Calculated properties

[DFT-HSE06] wurtzite GaN with Mg on 8.33% of the cation sites and Zr on 8.33% of the cation sites, stress-free, one quasi-random Ga40Mg4Zr4N48 cell (remark: not checked against measurements): electromechanical coupling kt² = 4.2 %
[DFT-HSE06] wurtzite ZnO co-doped with Li (25% of cation sites) and In (25% of cation sites), stress-free, one quasi-random Zn24Li12In12O48 cell (remark: not checked against measurements): electromechanical coupling kt² = 20.5 %
[DFT-PBEsol] wurtzite AlN co-doped with Mg (33.3% of cation sites) and Ta (16.7% of cation sites), stress-free, one quasi-random Al24Mg16Ta8N48 cell (remark: the same calculation in r2SCAN+rVV10 missed its lab check; functionals disagree widely): electromechanical coupling kt² = 44.6 %
[DFT (LDA)] wurtzite ZnO doped with 8.33% Be on the cation sites, (0001) film at 0% biaxial strain, one quasi-random Zn44Be4O48 cell (remark: not checked against measurements): electromechanical coupling kt² = 6.9 %